Computed values

| Crystal | Symmetry | Case | Theory | Theoretical band gap Eg [eV] |
|---|---|---|---|---|
| ordered Hf0.5Zr0.5O2 | Cmmm | - | PBE | 3.65 |
| Al4Y | Imma | - | PBEsol+U | 0.00 |
| ordered Cd0.5Zn0.5Te (11-20) surface | P3m1 | 11.0 Å film | PBE0@PBE | 2.99 |
| AlAuNi2Sb2 | R3m | - | LDA | 0.00 |